First-principles data

According to r2SCAN, Sn impurity in strained Si(001) under Cl (ε = +3%, Δμ_Cl = −0.04 eV) has a surface energy per unit area of 0.421 J/m², a margin to a phase boundary of 0.97 eV and an E_seg of -0.114 eV.